First-principles data

Within ωB97M-V//ωB97X-D3(BJ), the gas-phase dissociative electron attachment e⁻ + ZnEt(NCO) → Zn(NCO) + C2H5⁻ (remark: not checked against measurements) is found to have a thermochemical threshold energy at 0 K of 3.33 eV.
the InCl2⁻ + PH3⁺ ion-pair channel of gas-phase InCl2(PH3) under electron impact was studied in PBE0-D3(BJ)//ωB97X-D3(BJ) (remark: not checked against measurements), where its thermochemical threshold energy at 0 K equals 6.99 eV.
the gas-phase electron-impact dissociative ionization e + HfO2 → HfO⁺ + O + 2e was studied in ωB97M-V//ωB97X-D3(BJ) (remark: not checked against measurements), where its thermochemical threshold energy at 0 K equals 13.26 eV.
the gas-phase electron-impact dissociative ionization e + MoOF4 → MoF4⁺ + O + 2e was studied in r2SCAN-D4//ωB97X-D3(BJ) (remark: not checked against measurements), where its thermochemical threshold energy at 0 K equals 15.50 eV.
Within r2SCAN-D4//ωB97X-D3(BJ), the gas-phase dissociative ionization e⁻ + SiH3SiH → Si(SiH3) + H⁺ + 2 e⁻ (remark: not checked against measurements) is found to have a thermochemical threshold energy at 0 K of 16.68 eV.
e + Al(O2CH)3 → O2CH + Al(O2CH)2+ + 2e (dissociative ionization, gas phase) was studied in CCSD(T)//ωB97X-D3(BJ) (remark: not checked against measurements), where its thermochemical threshold energy at 0 K equals 12.23 eV.
the gas-phase dissociative ionization e⁻ + Zn(OtBu)2 → Zn(OtBu) + OtBu⁺ (rearranged) + 2 e⁻ was studied in ωB97M-V//ωB97X-D3(BJ) (remark: not checked against measurements), where its thermochemical threshold energy at 0 K equals 9.53 eV.
Within PBE0-D3(BJ)//ωB97X-D3(BJ), the gas-phase dissociative ionization e⁻ + WF6(PMe3) → WF5(PMe3) + F⁺ + 2 e⁻ (remark: not checked against measurements) is found to have a thermochemical threshold energy at 0 K of 21.34 eV.
the gas-phase dissociative ionization e⁻ + MoO2H → Mo(O)H⁺ + O + 2 e⁻ was studied in PBE0-D3(BJ)//ωB97X-D3(BJ) (remark: not checked against measurements), where its thermochemical threshold energy at 0 K equals 14.20 eV.
Within PBE0-D3(BJ)//ωB97X-D3(BJ), the gas-phase ion-pair formation e⁻ + Y(vinyl)Cl2 → Y(vinyl)Cl⁺ + Cl⁻ + e⁻ (remark: not checked against measurements) is found to have a thermochemical threshold energy at 0 K of 7.72 eV.
Within ωB97M-V//ωB97X-D3(BJ), gas-phase ion-pair production with cation rearrangement (e⁻ + TaCl4(NC4H8) → TaCl4⁻ + NC4H8⁺ + e⁻) (ligand: pyrrolidino) (remark: not checked against measurements; a ground state's spin is unsure) is found to have a thermochemical threshold energy at 0 K of 6.51 eV.
Within B2GP-PLYP-D3(BJ)//ωB97X-D3(BJ), the gas-phase ion-pair formation e⁻ + GeClBr2 → GeClBr⁺ + Br⁻ + e⁻ (remark: not checked against measurements) is found to have a thermochemical threshold energy at 0 K of 8.03 eV.
dissociative electron ionisation of an isolated HfI molecule into Hf⁺, neutral I and 2 outgoing electrons was studied in PBE0-D3(BJ)//ωB97X-D3(BJ) (remark: not checked against measurements; includes a large, rough spin-orbit shift; an atom's spin-orbit lowering may be too small), where its thermochemical threshold energy at 0 K equals 10.04 eV.
Within PBE0-D3(BJ)//ωB97X-D3(BJ), the gas-phase dissociative electron attachment e⁻ + ScCl3(NCMe) → ScCl2(NCMe) + Cl⁻ (NCMe: acetonitrile) (remark: not checked against measurements) is found to have a thermochemical threshold energy at 0 K of 1.30 eV.
Within CCSD(T)//ωB97X-D3(BJ), the gas-phase dissociative electron attachment e⁻ + CH3CHF2 → CHF2⁻ + CH3 (parent molecule: 1,1-difluoroethane) (remark: not checked against measurements) is found to have a thermochemical threshold energy at 0 K of 3.40 eV.
the gas-phase dissociative electron attachment e⁻ + AlMe2(PH3) → AlMe(PH3) + CH3⁻ was studied in ωB97M-V//ωB97X-D3(BJ) (remark: not checked against measurements), where its thermochemical threshold energy at 0 K equals 1.95 eV.